## monoclinic Au2Ba2Sn (space group C2/c, #15)
SevenNet-0 (machine-learned potential) results
volume per atom: 31.6 Å^3/atom

## trigonal C5Si2Ti2V (space group P3m1, #156)
HSE06 results
volume per atom: 11.5 Å^3/atom

## triclinic In2MgSSeTe2 (space group P1, #1), P1 order with 67% unlike pairs
MACE-MPA-0+D3(BJ) (machine-learned potential) results
volume per atom: 30.8 Å^3/atom

## orthorhombic AuBr3Fr4 (space group Cmmm, #65)
PBEsol results
volume per atom: 48.6 Å^3/atom